DFT results

With RPBE//r²SCAN+rVV10, we obtain for the reaction Sc* + 3 F* + 3 HCl(g) → Sc vacancy + ScCl3(g) + 3 HF(g) at a top Sc atom (originally bonded to 6 F) on sixfold-coordinated site on ScF3(100) (simulation cell with a 1.62 nm² cross-section parallel to the surface) (remark: r2SCAN+rVV10 missed its lab check on which materials etch; includes a rearrangement of the surface; the vacancy's form may be peculiar to r2SCAN+rVV10) a total reaction energy per atom removed of 4.70 eV.
Calculations on an intermediate of the gas-phase oxidative addition RhCl3 + H2 → RhH2Cl3 (singlet, with both the old and the new bonds) with ωB97X-D3(BJ) yield an interatomic distance for the H–H bond that undergoes cleavage of 0.80 angstrom, a Mayer index for the H–H bond that undergoes scission of 0.70 and a Rh-H bond distance (bond that forms during the reaction) of 1.82 angstrom.
Calculations on an O atom (bonded to 3 In and 1 Zn; to 3 In without the defect; 2.58 Å from the defect) at an O vacancy (charge +2; the missing O was bonded to 1 In, 1 Ga and 2 Zn; nearest metals Zn at 1.9 Å, Ga at 2.1 Å, Zn at 2.5 Å, In at 3.0 Å and Ga at 3.1 Å) in amorphous InGaZnO4 with r2SCAN (remark: such values missed their lab check; a learned potential made the glass) yield an electric quadrupole coupling constant C_Q of the O-17 nucleus of 2.43 MHz and a quadrupole asymmetry parameter η of 0.21.
With ωB97M-V with measured sublimation enthalpies and rev-vdW-DF2's formation energy of the solid, we obtain for the reaction 3 MoH2Cp2(g) + SiH4(g) → Mo3Si(s) + 6 CpH(g) + 2 H2(g) (remark: this method missed its lab check) a reaction enthalpy at 298 K of -2.55 eV.